HISS gives a (100) slab of SrO2 (strontium dioxide) (about 10 Å thick, with S for the outermost O) an ionization potential of 6.4 eV.